Within ωB97M-V/SMD//B3LYP-D4, the third intermediate in the aqueous cleavage of the Si-P bond of SiH2(OH)-PH2 (a cluster model of phosphorus-doped silicon) by HF with H3O⁺ (3 further explicit waters, etchant at 1 mol/L, its parts already together, associative path; at this point: adduct) is found to have a WBI of the Si–P bond to the leaving group of 0.43, an IAO-derived charge of the silicon center of 1.25 e, an IAO-derived partial atomic charge on the P being displaced of 0.23 e and a WBI(Si–F, new bond) of 0.50.